| Crystal | Space group | Case | Functional | Remark | Result |
|---|---|---|---|---|---|
| rhombohedral HfLi₃Na₅O₆ | R3, No. 146 | - | DFT (LDA) | doubtful: it includes the strain energy of another functional's geometry | Li₈HfO₆–Na₈HfO₆ mixing energy (R3̄ endmembers as reference) 12.45 meV atom⁻¹ |
| TiSTe | P3m1 | neutral Te-on-Ti antisite, 27-atom cell | PBE+D3(BJ) | - | average outward displacement of the defect's nearest neighbors 0.193 Å; displacement d_max of the most displaced host atom 0.198 Å |
| trigonal Mg₃STe₂ | P3m1, No. 156 | arsenic dopant on a tellurium site (As(Te)) (site 1 of 2), 1 in 8 | DFT-r2SCAN | doubtful: the moment doesn't fit the electron count, so bands are partly filled on this k-mesh | net spin magnetization integrated over the cell 0.778 μ_B; max. atomic spin moment m_s 0.229 μ_B |
| rhombohedral Al₃As₄B | R3m, No. 160 | (112̄0) surface, 3.8 Å film | DFT (LDA) | - | surface energy 0.62 J/m^2 |
| monoclinic GeO₄Si | Cc, No. 9 | (010) surface, 13.3 Å film | DFT-PBEsol | - | EA 5.60 eV |
| Be2MnCo | Fm-3m | Ru substituting for Co, 1 in 8 | DFT (LDA) | - | DOS near E_F (about ±0.4 eV) 0.512 states/eV per atom; spin polarisation near the Fermi level -25.71 %; net spin magnetization integrated over the cell 24.06 μ_B; max. atomic spin moment m_s 2.445 μ_B |
| MgAl | R-3m | - | DFT-r2SCAN | - | volume 19.0 Å³/atom |
| α-tantalum metal | - | substitutional zirconium atom (Zr(Ta)), 12.5% Zr | DFT-PBE | - | DOS near E_F (about ±0.4 eV) 1.420 states/eV per atom |
| orthorhombic B₂HfTi | Pmn2₁, No. 31 | (100) surface, 4.7 Å film | DFT-PBEsol | - | ⟨d_NN⟩ 2.058 Å; slab thickness d between the centres of the outermost atoms 3.328 Å; smallest interatomic separation 1.747 Å |
| monoclinic S₂SeTi₃ | Cm, No. 8 | (010) surface, 6.5 Å film | DFT-PBEsol | - | ⟨d_NN⟩ 2.408 Å; slab thickness d between the centres of the outermost atoms 5.690 Å; smallest interatomic separation 2.350 Å |
| orthorhombic Br₅CsIRbSn | Imm2, No. 44 | - | DFT (LDA) | - | E_form -1.52 eV per atom |
| orthorhombic MoSi₈W₃ | Cmmm, No. 65 | (010) surface, 11.8 Å film | DFT-PBE | - | DOS near E_F (about ±0.2 eV) 0.480 states/eV per atom |
| monoclinic FeNbO₂Se₂ | P2/m, No. 10 | two-dimensional (2D) nanosheet, 2 layers | DFT (LDA) | - | DOS near E_F (about ±0.2 eV) 0.678 states/eV per atom; spin polarisation near the Fermi level -37.59 %; max. atomic spin moment m_s 2.704 μ_B |
| cubic CInMn₃ | Pm3̄m, No. 221 | - | DFT (LDA) | - | DOS near E_F (about ±0.4 eV) 1.016 states/eV per atom; spin polarisation near the Fermi level -25.26 %; max. atomic spin moment m_s 1.252 μ_B |
| Pd | Fm-3m | neutral Pd interstitial, 27-atom cell | DFT-r2SCAN | doubtful | DOS near E_F (about ±0.4 eV) 1.448 states/eV per atom |
| GeCu2O4 | Fddd | Al substituting for Ge, 1 in 4 | PBE+D3 | doubtful: it includes the strain energy of another functional's geometry | substitutional energy -2.88 eV |